DFT results

- Sr₂BN₂I (R3̄m): DFT (PBEsol) ΔE_f -1.39 eV/atom
- Si₃P₄ (Fd3̄m): MACE-MPA-0 (machine-learned potential) ΔE_f -0.02 eV/atom
- PbOS (P4/nmm): r2SCAN+rVV10 ΔE_f -0.39 eV/atom
- FeNiB2 (P2/c): MS2 (remark: doubtful: it includes the strain energy of another functional's geometry) ΔE_f -0.22 eV/atom
- GaInAsSb (R3m): DFT (PBE) ΔE_f -0.14 eV/atom
- In₄Sb₃As (P3m1): SevenNet-l3i5 (machine-learned potential) ΔE_f -0.14 eV/atom
- InGaAlSb₃ (indium gallium aluminum antimonide) (Cm): PBEsol+D3(BJ) (remark: doubtful: it includes the strain energy of another functional's geometry) ΔE_f -0.02 eV/atom
- intermetallic Mg₂PtGa (F4̄3m): DFT-LDA ΔE_f -0.51 eV/atom